{"formula": "VTiMnO4", "sg": "Cm", "xc": "hybrid DFT (HSE06)", "largest spin moment on one atom [μB]": 4.491}
{"formula": "VTe", "sg": "Cmcm", "case": "ε_[100] = +1.2%, uniaxial", "xc": "DFT (r2SCAN)", "largest spin moment on one atom [μB]": 2.270}
{"formula": "CdCoF5", "sg": "Immm", "case": "spins alternating (001) planes", "xc": "hybrid DFT (HSE06)", "largest spin moment on one atom [μB]": 3.338, "energy relative to the ferromagnetic start [meV per Co atom]": -2.77}
{"formula": "GdRbTe2", "sg": "R-3m", "case": "in the RbCeTe2 lattice", "xc": "LDA+U+SOC", "largest spin moment on one atom [μB]": 6.852, "largest orbital moment on one atom, in size [μB]": 0.012}